At the a symmetry test for piezoelectricity level, Ca3PN in #167 shows a (e31,f²/ε)_max of 0.0 GPa, a hydrostatic piezoelectric charge coefficient of 0.0 pC/N, a maximum shear piezoelectric coefficient of 0.0 pC/N and a k²_max (thickness-shear mode) of 0.0 %. According to a symmetry test for piezoelectricity, sodium sulfocyanate in #62 has a (e31,f²/ε)_max of 0.0 GPa, a hydrostatic piezoelectric charge coefficient of 0.0 pC/N, a maximum shear piezoelectric coefficient of 0.0 pC/N and a k²_max (thickness-shear mode) of 0.0 %. At the a symmetry test for piezoelectricity level, Cs3Pb2F7 in C2/c shows a (e31,f²/ε)_max of 0.0 GPa, a hydrostatic piezoelectric charge coefficient of 0.0 pC/N, a maximum shear piezoelectric coefficient of 0.0 pC/N and a k²_max (thickness-shear mode) of 0.0 %. According to a symmetry test for piezoelectricity, NaBaCoH6 in #129 has a (e31,f²/ε)_max of 0.0 GPa, a hydrostatic piezoelectric charge coefficient of 0.0 pC/N, a maximum shear piezoelectric coefficient of 0.0 pC/N and a k²_max (thickness-shear mode) of 0.0 %. According to a symmetry test for piezoelectricity, SnF3 in #148 has a (e31,f²/ε)_max of 0.0 GPa, a hydrostatic piezoelectric charge coefficient of 0.0 pC/N, a maximum shear piezoelectric coefficient of 0.0 pC/N and a k²_max (thickness-shear mode) of 0.0 %. According to a symmetry test for piezoelectricity, niningerite (magnesium monosulfide) has a (e31,f²/ε)_max of 0.0 GPa, a hydrostatic piezoelectric charge coefficient of 0.0 pC/N, a maximum shear piezoelectric coefficient of 0.0 pC/N and a k²_max (thickness-shear mode) of 0.0 %. At the a symmetry test for piezoelectricity level, HoCuSnCl6 in #148 shows a (e31,f²/ε)_max of 0.0 GPa, a hydrostatic piezoelectric charge coefficient of 0.0 pC/N, a maximum shear piezoelectric coefficient of 0.0 pC/N and a k²_max (thickness-shear mode) of 0.0 %. At the a symmetry test for piezoelectricity level, SrAcAlO4 in #63 shows a (e31,f²/ε)_max of 0.0 GPa, a hydrostatic piezoelectric charge coefficient of 0.0 pC/N, a maximum shear piezoelectric coefficient of 0.0 pC/N and a k²_max (thickness-shear mode) of 0.0 %. According to a symmetry test for piezoelectricity, Ba2Sr2Ti3GeO12 in #166 has a (e31,f²/ε)_max of 0.0 GPa, a hydrostatic piezoelectric charge coefficient of 0.0 pC/N, a maximum shear piezoelectric coefficient of 0.0 pC/N and a k²_max (thickness-shear mode) of 0.0 %.